[rev-vdW-DF2] 2H-TaSe2, uniaxial strain ε = +0.8% along [1-100] (remark: without LO-TO splitting): ω_max(Γ) = 257 cm^-1
[PET-OMAD-S (machine-learned potential)] Pb3SSe2 [P-3m1]: stiffness matrix element C44 = 43.34 GPa, Poisson's ratio (Voigt–Reuss–Hill average) = 0.295, polycrystalline longitudinal sound velocity = 3.131 km/s, vt (polycrystal) = 1.687 km/s, θD from the mean sound velocity = 185.8 K
[HSE06] Zn6SeS5 [P-62m]: theoretical smallest direct gap = 1.435 eV
[DD-RSH-CAM] BeZn2SeTeS [Cm]: theoretical smallest direct gap = 2.895 eV
[HSEsol] HgAlAsSe [R3m]: theoretical band gap = 0.99 eV
[HISS] ordered Ge0.6Si0.4 [I41/amd]: lowest q = 0 optical phonon frequency ν_opt (minus sign if imaginary) = 75.56 cm^-1
[HSE06] Cs2AuF [R-3m]: theoretical smallest direct gap = 3.339 eV, hole conductivity effective mass (directional harmonic mean) = 2.189 mₑ, isotropic shear modulus μ (Hill approximation) = 5.31 GPa, Young's modulus (Voigt–Reuss–Hill average) = 14.01 GPa, stiffness matrix element C11 = 16.95 GPa, stiffness matrix element C12 = 10.15 GPa
[PBEsol] wurtzite BeTe [P63mc], at 2 GPa: theoretical band gap = 2.01 eV [lab value: BeTe (F-43m) at ambient pressure: band gap 2.8 eV]
[r²SCAN] Ba4Ag3AuAs2P2 [Imm2]: mixing energy relative to Ba2Ag2AsP and Ba2Au2AsP in the P-6m2 structure = 2.202 meV/atom
[r²SCAN] KTlSi [P-6m2]: atomic volume = 32.1 Å3/atom
[PBEsol] HfV2C [Cmmm], in the HfTi2C lattice: DOS near EF (about ±0.2 eV) = 1.126 states/eV per atom, mean Fermi velocity ⟨vF⟩ = 1.923 10⁵ m/s, electron spin polarization in an energy window around EF = 4.80 %, maximum local spin moment = 0.044 μ_B, ħω_p (directional average) = 3.230 eV, direction-averaged ρλ = 11.80 10⁻¹⁶ Ω m²
[TM] ZrCo2Zn [Fm-3m]: DOS near EF (about ±0.2 eV) = 0.278 states/eV per atom, mean Fermi velocity ⟨vF⟩ = 3.299 10⁵ m/s